| crystal | space group | system | theory | remark | result |
|---|---|---|---|---|---|
| InBN$_2$ | R3m | - | PET-OMat-S (machine-learned potential) | - | lowest optical phonon at the zone centre (negative if imaginary) 18.43 cm⁻¹ |
| Ta$_5$W$_2$C$_7$ | R$\bar{3}$m | - | PET-OMat-S (machine-learned potential) | - | lowest optical phonon at the zone centre (negative if imaginary) 47.45 cm⁻¹ |
| Ge3Si5 | Cmm2 | at 4 GPa | GGA-PBE | - | lowest optical phonon at the zone centre (negative if imaginary) 81.19 cm⁻¹ |
| TiGeO$_4$ | F$\bar{4}$3m | - | GGA-PBEsol | - | lowest optical phonon at the zone centre (negative if imaginary) -55.86 cm⁻¹ |
| HfWV$_2$Si$_4$ | Pm | - | PET-OMat-S (machine-learned potential) | - | lowest optical phonon at the zone centre (negative if imaginary) 116.6 cm⁻¹ |
| Al$_4$SbPAs$_2$ | Pm | -0.75% [001] uniaxial strain | GGA-PBEsol | - | lowest optical phonon at the zone centre (negative if imaginary) 52.41 cm⁻¹ |
| half-Heusler YNiBi | - | (001) plane strained biaxially by +1.5% | PET-OMAD-S (machine-learned potential) | - | lowest optical phonon at the zone centre (negative if imaginary) 138.4 cm⁻¹ |
| FeBr$_2$ | P4$_2$/mnm | - | rev-vdW-DF2 | not the ground state | lowest optical phonon at the zone centre (negative if imaginary) -28.18 cm⁻¹ |
| cubic LaAlO$_3$ | Pm$\bar{3}$m | (111) plane strained biaxially by +1% | GGA-PBEsol | - | lowest optical phonon at the zone centre (negative if imaginary) 132.2 cm⁻¹ |
| Hf$_2$ZrTiO$_8$ | C222 | (001) plane strained biaxially by +1% | PET-MAD-S 1.6+D3(BJ) (machine-learned potential) | - | lowest optical phonon at the zone centre (negative if imaginary) 91.72 cm⁻¹ |
| Ba$_2$SnTiO$_6$ | Amm2 | - | GGA-PBE | - | lowest optical phonon at the zone centre (negative if imaginary) 90.62 cm⁻¹; mean electronic relative permittivity 5.010 |
| SiH | P-3m1 | -1% biaxial strain in the (0001) plane | DFT-LDA | - | lowest optical phonon at the zone centre (negative if imaginary) 386.6 cm⁻¹ |
| cubic SrTiO$_3$ | Pm$\bar{3}$m | - | GGA-PBEsol | doubtful | lowest optical phonon at the zone centre (negative if imaginary) -70.18 cm⁻¹ |
| MgCdZn2O4 | Amm2 | -2.4% biaxial strain in the (001) plane | GGA-PBE | - | lowest optical phonon at the zone centre (negative if imaginary) 46.46 cm⁻¹ |
| In2AlP2As | P3m1 | - | SevenNet-0 (machine-learned potential) | - | lowest optical phonon at the zone centre (negative if imaginary) 52.84 cm⁻¹ |
| L12 NbRu$_3$ | - | (001) plane strained biaxially by -0.8% | PBE+D3(BJ) | - | lowest optical phonon at the zone centre (negative if imaginary) 146.5 cm⁻¹ |